Computed values

Within rev-vdW-DF2, Ga1 Te1 (P6_3/mmc) is found to have a ΔE relative to P-6m2 of 186.8 meV atom⁻¹.
Sn3Bi2 (Pn-3m) was studied in LDA, where its computed band-gap energy equals 0.00 eV.
hexagonal La2O3 (P-3m1) (+3% biaxial strain in the (0001) plane) was studied in GW (G0W0@PBE), where its computed minimum direct band gap equals 5.669 eV. In experiments on La2O3 (C-form, Ia-3), the optical gap is 5.6 eV (film, onset of strong absorption, UV absorption edge).
Ge1 In2 O7 Si1 (Cm) was studied in r²SCAN, where its electron effective mass equals 0.32 m_0.
CsCl-type LiHg (Pm-3m) was studied in GGA-PBE, where its average DOS within approximately ±0.2 eV of the Fermi level equals 0.295 states/eV per atom and its average electron speed at the Fermi level equals 12.07 10⁵ m/s.
Within GGA-PBEsol, InAl3O6 (Cm) (on the lattice of InGa3O6) is found to have an electron effective mass of 0.28 m_0.
Bi2 I2 Mo1 W1 (P-6m2) was studied in rev-vdW-DF2, where its average DOS within approximately ±0.2 eV of the Fermi level equals 1.036 states/eV per atom.
Within rev-vdW-DF2, Cd1 Cu2 Mg1 O4 (P4mm) (at 5 GPa) is found to have a volume per atom of 11.7 A^3/atom.
Within GGA-PBE, In1 N3 Sc2 (P-3m1) is found to have a volume per atom of 12.1 A^3/atom.
Within r²SCAN, F7 Li4 Mn1 (F-43m) (remark: doubtful) is found to have an average DOS within approximately ±0.4 eV of the Fermi level of 0.223 states/eV per atom and a near-EF spin polarization of 100 %.
A two-dimensional crystal of Cl6 Ir1 Ru1 (+1% uniaxial strain along a shortest lattice vector) was studied in HSE06, where its net magnetic moment μ equals 0.12 μB per atom.
La1 O12 Sb5 (R-3m) was studied in r²SCAN (remark: doubtful), where its hole conductivity effective mass (directional harmonic mean) equals 1.536 m_0.